First-principles data

| crystal | case | method | remark | μ_Mo (Hirshfeld) [Bohr magnetons] | total magnetisation [Bohr magnetons] |
|---|---|---|---|---|---|
| one molybdenum atom on free-standing graphene with a single carbon vacancy whose 3 rim atoms are replaced by nitrogen | at the first-order saddle point of the penetration path | r2SCAN+rVV10 | the spin state depends on the k-mesh | 1.92 | 1.01 |